DFT results

formula	symmetry	theory	remark	result
In3As2S	P-3m1	GGA-PBEsol	-	energy of formation -0.23 eV per atom
SrNiMn2	R3m	rev-vdW-DF2+SOC	not the ground state	density of states within about 0.2 eV of the Fermi level 1.003 states/eV per atom; largest spin moment on one atom 3.585 μB; largest orbital moment on one atom, in size 0.039 μB
In2 N4 Sc1 Y1	P4mm	HSE	without LO-TO splitting	top optical phonon 637 cm⁻¹
As3 Cu1 Hf2	P-4m2	DFT-LDA	-	density of states within about 0.2 eV of the Fermi level 0.392 states/eV per atom